Task: estimate the RPBE on rescaled r2SCAN geometries result for a pair of substitutional In and Rh atoms on the Cu sublattice of cubic Cu (space group Fm3̄m, No. 225) (supercell of 108 sites, pair distance 4.42 Å, ideal sites 4.37 Å apart, 2 shared host neighbours) (remark: the same calculation in r2SCAN missed its lab check on indium's pairs in Cu and Ag).
Answer: binding energy E_b (positive values indicate an attractive interaction) 0.052 eV